formula	space group	case	method	calculated band gap [eV]
CaRh2GaSi	I4mm	-	r2SCAN+D3(BJ)	0.00
Fe4Pt2Pd2Ni(100) surface	C2/m, #12	16.1 Å thick layer	HSE	0.00